Compound & Symmetry & Case & Method & Result & measured \\
\hline
Ga$_4$ZnCdO$_8$ & F-43m, No. 216 & (110) biaxial strain, ε$_∥$ = -3.6%, ε$_⊥$ = 0 & PBEsol & elastic strain energy 40.19 meV per atom; half-trace of the in-plane stress tensor (compression negative) -17.06 GPa & - \\
Zr$_2$SrBaO$_6$ & Fm-3m, No. 225 & - & rSCAN & conduction-band effective mass 0.50 mₑ & - \\
cubic GeTe & Fm-3m & - & B3PW91 & computed energy gap 1.06 eV & GeTe (R3m): optical gap = 0.8 eV (crystalline, approximate absorption edge, probably Burstein-shifted above the true gap) \\
SnGe$_2$Sb$_2$Te$_6$ & R3m, No. 160 & - & rev-vdW-DF2 & density of states N(E) averaged over approximately E$_F$ ± 0.4 eV 0.265 states/eV per atom & - \\